Compound; Space group; Case; Method; Remark; Result
TaB₃; R3̄m; -; PET-OMat-S (machine-learned potential); -; formation energy -0.41 eV/atom
Zr₄RuNi; P4/mmm; -; RPA@r2SCAN; -; formation energy -0.32 eV/atom
Al₈N₄AsP₃; Cm; uniaxially strained by +1.5% along [010]; DFT (PBEsol); -; "energy relative to the unstrained cell 1.613 meV/atom; uniaxial stress, positive in tension 2.507 GPa"
HgBiAsSe; R3m; -; DFT (PBEsol); -; formation energy 0.03 eV/atom
SbGaCl6; C2; -; DFT (r2SCAN); -; calculated smallest direct gap 3.395 eV
hematophanite (Pb₄Fe₃O₈Cl); -; external pressure of 6 GPa; DFT (PBEsol); -; net magnetic moment 0.66 μB/atom
Sr3Sc2O7; I4/mmm; +1.5% biaxial strain in the (001) plane; DFT (PBEsol); -; "density of states within about 0.4 eV of the Fermi level 0.909 states/eV per atom; energy relative to the unstrained cell 4.359 meV/atom; mean in-plane stress, positive in tension 3.341 GPa"
Sc₂SbS; R3̄m; -; hybrid DFT (HSE06); -; calculated band gap 0.00 eV
BaCuAlH₆; F4̄3m; -; r2SCAN+D4; -; calculated band gap 0.00 eV
Zn7Cu; Fmmm; -4.5% biaxial strain in the (010) plane; TASK; -; calculated band gap 0.00 eV
HfMo₂VN₄; Cm; -; DFT (PBEsol); -; volume 9.9 Å³/atom
Bi2Sb2Se3Te3; Pm; -; SG4; -; formation energy -0.01 eV/atom
YB₂C₂; P4/mbm; -; PET-MAD-S 1.6 (machine-learned potential); -; volume 10.4 Å³/atom
In2Al2PSb3; P-4m2; -; PET-OMat-S (machine-learned potential); without LO-TO splitting; highest zone-center phonon frequency 324 cm-1
Cu₂AuGaSe₄; I4̄2m; -; PET-MAD-S 1.6 (machine-learned potential); -; "elastic constant C44 27.21 GPa; Poisson's ratio (Hill average) 0.377; longitudinal speed of sound in a polycrystal 3.740 km/s; transverse speed of sound in a polycrystal 1.660 km/s; elastic Debye temperature 198.2 K"
Ta3Pt5; Cmmm; -; DFT (r2SCAN); -; density of states within about 0.2 eV of the Fermi level 0.654 states/eV per atom
HfTiSe2Te2; P-3m1; -; HSE06+D3(BJ); -; calculated band gap 0.00 eV
AgZnSbO₄; I4̄; -; PBEsol+D3(BJ); -; calculated smallest direct gap 0.721 eV
Sn6H18F2N2Pd; C2/m; at 1.5 GPa; r2SCAN+rVV10; -; "lattice constant a 10.71 Å; lattice constant b 8.400 Å; lattice constant c 9.911 Å; density 3.952 g/cm³; mean distance to the nearest neighbour 1.591 Å; shortest distance from Sn to its first shell of neighbours 1.698 Å"
VMn₂Ge; P4/mmm; at the lattice parameters of VMn₂Si; DFT (PBEsol); -; net magnetic moment 0.23 μB/atom
In3GaV4O16; C2; -; DFT (PBEsol); -; formation energy -2.10 eV/atom
VCoGe; Pnma; under biaxial strain of -2.4% in the (001) plane, other dimensions fixed; MGGAC; doubtful: the average over energy may be far from the value at the Fermi level itself, and can even change the other way; density of states within about 0.4 eV of the Fermi level 0.681 states/eV per atom
SrLa₂Pd₉; R3̄m; external pressure of 12 GPa; PBEsol+DMFT; -; "largest lasting moment of a d shell in the paramagnet 0.008 μB; largest instantaneous moment of a d shell 0.707 μB; mass enhancement of the quasiparticles 1.017"
FePd₂Ni; P2/m; external pressure of 4 GPa; MN15-L; -; "density of states within about 0.2 eV of the Fermi level 0.763 states/eV per atom; mean Fermi velocity 3.746 10⁵ m/s; spin polarisation near the Fermi level -67.97 %; largest spin moment on one atom 3.418 μB"
CuZn5; Cmmm; -; DFT (PBEsol); -; "reflectance at 589 nm 84.91 %; refractive index at 589 nm 1.352; extinction coefficient at 589 nm 5.505; refractive index at 193 nm 0.426; extinction coefficient at 193 nm 1.943"
Fe2ZnSi; P4/mmm; +1.5% uniaxial strain along [001]; LDA (VWN); -; "density of states within about 0.2 eV of the Fermi level 0.942 states/eV per atom; mean Fermi velocity 2.770 10⁵ m/s; spin polarisation near the Fermi level -62.57 %; largest spin moment on one atom 0.689 μB"
MnPt₂Co₃; C2/m; uniaxially strained by -0.75% along [010]; PBEsol+DMFT; -; calculated band gap 0.00 eV
Ba4Bi2O; I4mm; -; hybrid DFT (HSE06); -; formation energy -1.62 eV/atom
AuTaF₆; P4₂/mcm; -; hybrid DFT (HSE06); doubtful: the cell is unstable against strain in DFT; "elastic constant C11 39.93 GPa; elastic constant C12 26.01 GPa; elastic constant C13 22.40 GPa; elastic constant C33 38.22 GPa; elastic constant C44 -2.79 GPa"
Sr2LaTaO6; R-3; -; DFT (r2SCAN); -; formation energy -3.40 eV/atom
Fe9Al2Zn; P-3m1; -; DFT (r2SCAN); -; "density of states within about 0.4 eV of the Fermi level 0.516 states/eV per atom; spin polarisation near the Fermi level -57.83 %; shear modulus (Hill average) 49.93 GPa; Young's modulus (Hill average) 136.4 GPa; elastic constant C11 306.8 GPa; elastic constant C12 122.1 GPa"
Zn3STe2; Imm2; -; PET-OMat-S (machine-learned potential); without LO-TO splitting; highest zone-center phonon frequency 281 cm-1